Simulation summary

Si self-diffusion along the Σ5 (210)[001] symmetric tilt grain boundary in diamond-cubic Si (net charge 0 e) was studied in PBEsol (remark: not checked against measurements; not relaxed in its magnetic state), where its minimum activation energy over directions, referenced to bulk diffusion equals -0.82 eV.